First-principles data

crystal, symmetry, system, functional, remark, total spin moment m_s of the cell [μ_B], highest spin magnetic moment among all atomic sites [μ_B]
VZn7, Fm-3m, "neutral Zn vacancy (next to 2 V and 10 Zn), 32-atom cell", r²SCAN, doubtful: two programs disagree under PBEsol, 2.462, 1.540
molybdenum trioxide-II, P21/m, "point defect Pt_Mo, Pt doping level: 12.5%", r2SCAN+rVV10, -, 2, 0.953
BrK5O2Pd, P4/mmm, "point defect Ca_K (10-fold site), substituted fraction x = 1/20", r2SCAN+rVV10, "doubtful: the moment doesn't fit the electron count, so bands are partly filled on this k-mesh", 0.782, 0.009
BiO6ScZn2, R3, "point defect Vac_Sc (q = 0), periodic cell with 40 atoms", GGA-PBEsol, -, 3, 0.233